bare TiN(100), surface N atom (bonded to 5 Ti, and to Mg of the adsorbate; 0.1 Å above the adsorbate-free surface's top heavy atom) beside intact adsorbed MgCp2, coverage 0.86 per nm² by r2SCAN+rVV10 (remark: partly dissociated, with a bond stretched by over 18%) => min. N-Ti bond distance 2.18 Å, longest N-Ti bond distance 2.23 Å, N(surface)-Mg(adsorbate) bond distance 2.07 Å